Computed values

crystal, symmetry, case, functional, remark, result
MgY2Cu2, P4/mbm, "neutral Y interstitial, 30-atom cell", r2SCAN+D3(BJ)-ATM, -, density of states N(E) averaged over approximately EF ± 0.4 eV 0.676 states/eV per atom
Ca2Ir3ZnGa4, P-4m2, -, HSE06, -, density of states N(E) averaged over approximately EF ± 0.4 eV 0.372 states/eV per atom
LaIrGe2, Cmcm, "(001) surface, 4.4 Å film", PBEsol, -, work function φ 3.8 eV
Cd3Hg2Se4Te, P1, -, B3LYP, -, theoretical widest gap in the density of states around EF 0.626 eV; theoretical energy separation between the highest filled and lowest empty states 0.626 eV
CrGeO4, I41md, "(110)-oriented surface, 6.6-Å-thick slab", CHGNet 0.3.0 (machine-learned potential), -, E_surf 0.7 J m⁻²
Zr-Ti-Zn-Ga compound ZrTiZnGa, I-4m2, -, PBEsol, without LO-TO splitting, top zone-centre optical mode 255 cm^-1
Co-Ag-Al compound Co4AgAl5, P4/mmm, "(110)-oriented surface, 6.0-Å-thick slab", SG4, -, work function φ 4.7 eV
Y-Zn-Ga compound YZnGa2, P4/mmm, "neutral antisite zinc on the yttrium sublattice, periodic cell with 32 atoms", r2SCAN, -, average outward breathing displacement of the defect's nearest neighbours -0.096 Å; maximum change in position of a host atom 0.129 Å